First-principles data

Crystal	Case	Theory	Remark	σ_surf along the 5.08 Å cell vector (tension-positive convention) [N/m]	Surface stress in the in-plane direction orthogonal to the 5.08 Å edge of the surface cell (positive values tensile) [N/m]	abs. shear surface stress (along the 5.08 Å cell axis) [N/m]
unsupported (110) nanosheet comprising 6 cationic layers of t-ZrO2 (P42/nmc)	indexed on a 3.6 × 3.6 × 5.2 Å cell, with 1 HF taken up on each face per 26 Å² cell	r2SCAN+rVV10	not checked against measurements; it may have no barrier to the lower form; only metastable	1.43	3.48	0.02